Simulation summary

Calculations on interstitial Au in monoclinic HfO2 (space group P21/c) with DD-RSH-CAM yield a d_min(Au–O), q = +3 of 1.95 angstrom, a d_min(Au–O), q = +2 of 2.07 angstrom, a d_min(Au–O), q = +1 of 2.06 angstrom and a d_min(Au–O), q = -1 of 2.20 angstrom.

With LAK on r2SCAN geometries, we obtain for an O atom (bonded to 1 In and 2 Ga; 2.61 Å from the defect) at interstitial H (charge -1; as a hydroxyl; nearest metals Ga at 2.6 Å, Ga at 2.6 Å, In at 2.8 Å, Ga at 3.1 Å and Ga at 3.1 Å) in amorphous In-Ga-O with In:Ga = 1:5 (remark: such values missed their lab check; a learned potential made the glass; metals trap two of the electrons, and in HSE06 such forms are almost never as stable as charge +1) a ¹⁷O QCC (C_Q) of 5.34 MHz.

Calculations on Br on Ge's site in GeSi3 (space group P-4m2) (an ordered alloy) with DD-RSH-CAM (remark: a further charge may be stable; this method missed its lab check) yield a lower end of the stable charge-state range of 0.00 e.

With DFT-PBEsol, we obtain for polar o-HfO2 with 6.25% of the cations replaced by Ce ((111) film, εxx = εyy = 0%, single SQS cell (Hf30Ce2O64)) (remark: not checked against measurements) a mean static dielectric constant at fixed strain of 23.6, an out-of-plane static dielectric constant at fixed strain of 23.7, an orientationally averaged ε∞ of 5.32, a long-axis (a) static dielectric constant, strain-clamped of 21.0, a κ along b (static, fixed strain) of 26.0 and an ε33^S (static, polar axis c) of 24.0.